Calculated properties

1. m-HfO₂, fluorine substituting for oxygen (F_O), charge +1, at a 3-fold site of O, C1 symmetry, atom: the defect's F, with 3 Hf and 2 O as neighbours: r²SCAN single-atom (Einstein) wavenumber (stiffest axis, with all other atoms held) 470 cm-1, single-atom (Einstein) wavenumber (middle axis, with all other atoms held) 351 cm-1, single-atom (Einstein) wavenumber (softest axis, with all other atoms held) 210 cm-1
2. β-Si₃N₄, oxygen in an interstitial position complexed with oxygen in an interstitial position (Oᵢ–Oᵢ), charge -1, C1 symmetry, atom: the defect's N, with 1 N and 2 Si as neighbours: r²SCAN single-atom (Einstein) wavenumber (stiffest axis, with all other atoms held) 1018 cm-1, single-atom (Einstein) wavenumber (middle axis, with all other atoms held) 639 cm-1, single-atom (Einstein) wavenumber (softest axis, with all other atoms held) 442 cm-1
3. alpha-quartz SiO2 (P3221), C on Si's site next to F on O's site, charge -1, C1 symmetry, atom: the defect's F, with 1 Si as neighbours: r²SCAN single-atom (Einstein) wavenumber (stiffest axis, with all other atoms held) 593 cm-1, single-atom (Einstein) wavenumber (middle axis, with all other atoms held) 354 cm-1, single-atom (Einstein) wavenumber (softest axis, with all other atoms held) 193 cm-1
4. Si, substitutional boron complexed with substitutional tin (B_Si–Sn_Si), charge -1, C3v symmetry, atom: the defect's B, with 3 Si and 1 Sn as neighbours: r²SCAN single-atom (Einstein) wavenumber (stiffest axis, with all other atoms held) 594 cm-1, single-atom (Einstein) wavenumber (middle axis, with all other atoms held) 593 cm-1, single-atom (Einstein) wavenumber (softest axis, with all other atoms held) 535 cm-1
5. 4H-SiC (P6₃mc), fluorine substituting for carbon complexed with nitrogen substituting for carbon (F_C–N_C), 4H polytype, charge 0, C1 symmetry, atom: the defect's F, with 2 Si as neighbours: r²SCAN single-atom (Einstein) wavenumber (stiffest axis, with all other atoms held) 622 cm-1, single-atom (Einstein) wavenumber (middle axis, with all other atoms held) 387 cm-1, single-atom (Einstein) wavenumber (softest axis, with all other atoms held) 257 cm-1